Computed values

Li2Ga2SiGe [P-4m2], neutral Ge-on-Ga antisite, 24-atom cell by SCAN -> density of states N(E) averaged over approximately E_F ± 0.4 eV 0.166 states/eV per atom
GeHf4SnN8 [Pm] by GGA-PBE -> volume per atom 15.6 Å³ per atom